Calculated properties

Calculations on a surface Y atom (bonded to 5 O, and to O of the adsorbate; 1.4 Å below the adsorbate-free surface's top heavy atom; one of 3 alike) beside reacted acetic acid (split into C2H3O2 (on Y) and H (on O)) on bixbyite Y2O3(111) fluorinated to 3.1 bridge-bonded F atoms nm⁻² (coverage 0.52 per nm²) with r2SCAN+rVV10 (remark: other products may be lower) yield a distance from Y to its nearest bonded O neighbour of 2.23 Å, an Y-O bond length (max) of 2.34 Å and a length of the Y-O bond to the adsorbed species of 2.58 Å.